According to HSE, Y<sub>2</sub>CS in P6<sub>3</sub>/mmc has an elastic Debye temperature θ<sub>D</sub> of 496.8 K.